## gaseous Co(tBu-amd)2, from the crystal with space group Aea2, 2 formula units per primitive cell
r2SCAN on an unrelaxed geometry taken from a crystal results
energy of the S = 1/2 state relative to the S = 3/2 state: 80 kJ/mol
energy of the S = 5/2 state relative to the S = 3/2 state: 320 kJ/mol